Computed values

one-shot HSE06 on r2SCAN+rVV10 orbitals and geometries gives a free-standing (100) film of 4 cation layers cut from body-centred tetragonal (P42/mnm) GaN (orientation given in the axes of a 5.5 × 5.5 × 3.2 Å cell, both faces clean) (remark: this method missed its lab check; the k-mesh can miss a band edge) an E_vac − E_VBM(bulk) averaged over both surfaces of 6.46 eV.
rev-vdW-DF2 gives adsorbed RhCl(PF3)2 on Rh(111) with preadsorbed C2H5 at 5.1 per nm² (in-plane cell area 1.57 nm²) a net charge of the adsorbed species by Bader analysis of -0.46 e, a Δφ on adsorption of 0.51 eV and a harmonic ν_max of the adsorbate of 815 1/cm.
r2SCAN-D4//ωB97X-D3(BJ) gives the gas-phase ion-pair formation e⁻ + GaMe(OAc) → Ga(OAc)⁺ + CH3⁻ + e⁻ (remark: not checked against measurements) a thermochemical threshold Eth(0 K) of 9.99 eV.
harmonic transition-state theory on optB88-vdW//rev-vdW-DF2 predicts that the dissociation of adsorbed TiCl into adsorbed Ti and Cl on Al-terminated Al3Ti(110) (remark: the same calculation in rev-vdW-DF2 missed its lab check on barriers) has a log10(kf/s⁻¹) at 200 °C of 2.1, a log10(kf/s⁻¹) at 300 °C of 3.9, a log10(kf/s⁻¹) at 400 °C of 5.2 and a log₁₀(k_−1/s⁻¹), reverse step, per site with θ = 1 for each reacting adsorbate, T = 300 °C of 12.1.